Crystal	Space group	System	Functional	Remark	Isotropic ²⁹Si hyperfine coupling a [MHz]	Axial ²⁹Si hyperfine coupling b (A∥ = a + 2b) [MHz]
α-quartz O2Si	P3221, #154	v_{O}-Sn_{Si} associate, charge +1, spin 1/2, about C1 symmetry, nucleus: Si with 4 O at 1.60 to 1.62 Å, 3.29 Å from the atom with the most spin	HSE06 hybrid DFT	this charge is never the stable one; the isotropic part lacks core polarization	-16.8	-1.85